Computed values

1. gas-phase dissociative ionization e⁻ + SnMeCl3 → SnCl3 + CH3⁺ + 2 e⁻: ωB97M-V//ωB97X-D3(BJ) (remark: not checked against measurements) thermochemical threshold at 0 K 12.65 eV
2. gaseous CF3OCHF2, name: difluoromethyl trifluoromethyl ether: B2GP-PLYP-D3(BJ)//ωB97X-D3(BJ) vertical ionization energy 13.88 eV
3. underdense amorphous InGaZnO4 of density 5.53 g/cm³, O atom (neighbours Ga at 1.87 Å (which has 4 O), Zn at 1.89 Å (4 O), In at 2.06 Å (5 O); 3.23 Å from the defect) at an O vacancy (charge 0; the missing O was bonded to 1 Ga and 3 Zn; nearest metals Zn at 1.7 Å, Ga at 1.8 Å, Zn at 2.2 Å, Zn at 3.3 Å and Zn at 3.5 Å): r²SCAN (remark: such values missed their lab check; a learned potential made the glass) C_Q(¹⁷O) 3.67 MHz, EFG asymmetry parameter η 0.29
4. amorphous In-Ga oxide (In:Ga = 3:1), O atom (bonded to 2 In and 1 Ga; 3.92 Å from the defect) at an O vacancy (charge +2; the missing O was bonded to 3 In; nearest metals In at 2.3 Å, In at 2.4 Å, In at 2.5 Å, In at 2.8 Å and Ga at 3.7 Å): r²SCAN (remark: not checked against measurements; a learned potential made the glass; without the cell's charged background, about 0.2 eV higher per unit of positive charge; with the core hole its sign may differ) O 1s XPS binding energy shift (initial-state approximation) referenced to the mean of all O sites in the defect-free film -0.02 eV, initial-state O 1s core-level binding energy shift relative to the same atom in the defect-free structure 0.05 eV
5. (111)-oriented CoSi2 with a bare surface ending in the atomic planes Si, Co, Si, Si atom (in C6H16NSi; bonded to 2 H and N, and to Co and Si of the surface) of reacted SiH3(NiPr2) (split into C6H16NSi (on Co and Si) and H (on Co and Si)), areal coverage of 0.91 per square nanometer: PBEsol ΔSCF on r²SCAN+rVV10 geometries (remark: its lab check passed, but had no case like this; other products may be lower) Si 2p3/2 XPS peak position on a Fermi-referenced binding-energy scale calibrated with one measured line 99.90 eV, Si 2p3/2 BE shift from the substrate signal 0.33 eV
6. InFI⁻(g) → InI⁻(g) + F(g): ωB97M-V//ωB97X-D3(BJ) (remark: not checked against measurements) dissociation energy at 0 K 5.46 eV
7. titanium disilicide [Fddd], oxygen atoms inserted at random interstitial positions, concentration of 11.9 per 100 host sites: PBEsol (remark: the interstitials may not be on their most stable site; not fully relaxed) minimum O–O nearest-neighbor distance 2.36 angstrom, shortest O–Ti distance 1.92 angstrom, shortest O–Si distance 1.66 angstrom, minimum Ti–Ti nearest-neighbor distance 2.92 angstrom, shortest Ti–Si distance 2.37 angstrom, minimum Si–Si nearest-neighbor distance 2.29 angstrom
8. MgZn2-type ScRu2, DFT-r2SCAN optimised crystal structure: LAK + Boltzmann transport with a constant mean free path (remark: the same calculation in r2SCAN missed its lab check; a component's sign depends on the scattering that is assumed; so anisotropic that a polycrystal's value can lie far from the mean) ordinary Hall effect (OHE) coefficient in a weak a-axis magnetic field at 295 K (negative for electrons) 2.14 ×10⁻¹⁰ m³/C, low-field ordinary R_H (295 K, H ∥ c) -1.49 ×10⁻¹⁰ m³/C, low-field ordinary Hall constant at 295 K, averaged over field directions (positive if hole-like) 0.932 ×10⁻¹⁰ m³/C
9. missing O atom near the interface of amorphous Al2O3 with amorphous InGa3Zn2O8, 1.6 Å from interface 2 in a-InGa3Zn2O8, coordinated by 1 Ga and 2 Zn, E_F at the a-InGa3Zn2O8 VBM, chemical potential referenced to O2 molecules: HSE06 (remark: one site in one model; not checked against measurements) formation energy, charge state +1 0.96 eV, formation energy, charge state 0 3.54 eV
10. Cu4Al [P213]: r²SCAN+rVV10//rev-vdW-DF2 enthalpy of formation -0.12 eV per atom
11. the reaction H2* → 2 H* on Si-terminated ZrSi2(021) (axes c < a < b): r²SCAN+rVV10//rev-vdW-DF2 (remark: the same calculation in rev-vdW-DF2 missed its lab check) transition-state energy relative to the adsorbed reactant 0.31 eV, transition-state energy referenced to the vapor-phase reactant 0.14 eV
12. amorphous multicomponent oxide with In, Ga and Zn cations in a mole ratio of 2:2:1, O atom (bonded to 3 In and 1 Ga at 1.97 to 2.25 Å), pristine, quenched model 8: HSE06 on r²SCAN geometries (remark: such values missed their lab check; a learned potential made the glass) C_Q(¹⁷O) 1.14 MHz
13. polar orthorhombic (Pca21) Hf0.5Zr0.5O2 with B on 6.25% of the cation sites and compensating vacancies on 1.56% of the O sites, stress-free, one quasi-random Hf15Zr15B2O63 cell, uniform polarization reversal with oxygen crossing the cation planes, through Pbcm: PBEsol (remark: not checked against measurements) ferroelectric switching barrier 204.9 meV per formula unit, energy difference between the reversed and initial states at fixed dopant positions 17.2 meV per formula unit, ferroelectric polarization P_s along c, half of the total reversal 2P_s 74.9 μC/cm2
14. θ-aluminium oxide [C2/m], oxygen divacancy (v_O–v_O), energetically preferred configuration in each charge state: DD-r²SCAN (remark: the supercell may bias an open shell's anisotropy; not checked against measurements) biaxial strain coefficient of the formation energy ((001) plane, tensile strain positive) in charge state -1, Fermi energy at the valence-band maximum 32 meV/%, formation energy change per unit tensile strain under [100] uniaxial stress, q = -1, E_F at the valence band maximum -8 meV/%
15. the second intermediate in the aqueous cleavage of the Si-N bond of SiH2(NH2)-NHSiH3 (a cluster model of hydrogen-rich nitride or polysilazane) by HF with H3O⁺, 3 further explicit waters, etchant at 1 mol/L, its parts already together, associative path; at this point: adduct: B3LYP-D4/C-PCM Si-N bond distance (bond to the leaving group) 2.029 angstrom, Si–O distance to the incoming group 1.663 angstrom, entering group–reaction centre–leaving group bond angle 87 deg
16. surface reaction SiClOC(CH3)(CHC(CH3)(O))(ads) → acac(ads) + SiCl(ads) on MnP-type RhSi(011) with Si termination (lattice parameters b < a < c), acac: acetylacetonate: RPBE//rev-vdW-DF2 transition-state energy relative to the adsorbed reactant 1.10 eV